Th₃C₂N [P-3m1] by r²SCAN → ω_p,min over all directions 3.27 eV, highest Drude plasma frequency along any direction 4.19 eV, root-mean-square Fermi speed ⟨v_F²⟩^(1/2) 6.42 10⁵ m/s, resistivity × mean free path (ρλ) 21.3 10⁻¹⁶ Ω m², ρλ figure of merit along the optimum axis 18.8 10⁻¹⁶ Ω m², resistivity times electron mean free path along the axis where the product is largest 29.0 10⁻¹⁶ Ω m²
AlCoLa₂O₆ [R-3] by r2SCAN+U, of the electrons alone, at long wavelengths → RI 2.280, birefringence magnitude 0.022
WCaN₃ [P1] by DD-r2SCANH with spin-orbit coupling → E_g^dir − E_g (DD-r2SCANH) 0.20 eV
CaBe2Ge2-type Pd₂SrSb₂ by r2SCAN, for the best-conducting or the mean polarisation → lowest plasmon energy for the electric field along the most conductive direction or averaged over directions 13.43 eV
holmium dititanate [Fd-3m] by r²SCAN → ρ_calc 7.03 g/cm^3; vs observed: density = 6940 kg/m³
BaHg2As2 [I4/mmm] by r²SCAN → ρ_calc 8.66 g/cm^3, energy above the convex hull of competing phases 123 meV atom⁻¹, cohesion energy 2.21 eV atom⁻¹, DOS at E_F 0.22 per eV per atom
TaSn₂YO₆ [Fm-3m] by r²SCAN → electron DOS mass 0.62 m0, m*_e along the lightest axis 0.29 m0, effective electron mass m_n* in the direction of largest mass 0.29 m0, interband spacing to the next-higher band at the electron band edge 1.76 eV, density of states effective mass of holes m_dh 1.18 m0, hole effective mass in the lightest direction 0.49 m0
WB₂O₆ [Cm] by r²SCAN → volume 14.9 Å3/atom
SnIrY [P-62m] by r2SCAN+rVV10 → ρ_calc 10.62 g/cm^3, energy above the convex hull of competing phases -78 meV atom⁻¹, cohesion energy 6.06 eV atom⁻¹, DOS at E_F 0.64 per eV per atom
BaB4O7 [R-3] by HSE → computed direct band gap 6.18 eV
CsBrCl₄ [C2/m] by r²SCAN → computed bandgap 2.57 eV
TlPd₅CsTe₂ [P4/mmm] by r²SCAN → ρ(300 K) 39.0 μΩ-cm